Computed values

compound	symmetry	functional	width of the photon-energy interval showing hyperbolic behaviour [eV]	C* value in CIELAB colour space	CIELAB lightness	CIELAB a*	CIE b*	smallest eigenvalue of the plasma frequency tensor [eV]
KMgHg$_{2}$P	P4/nmm	r²SCAN+rVV10	0.72	12	70	3	12	1.64
CaPd$_{2}$Tl	Fm$\bar{3}$m	r2SCAN	0.00	13	77	8	10	6.42
Pd6HgTe2	I4mm	r2SCAN	0.00	3	82	2	1	2.18
Ba$_{3}$Al$_{4}$Ge$_{4}$	Immm	r2SCAN	0.00	5	78	2	-4	2.90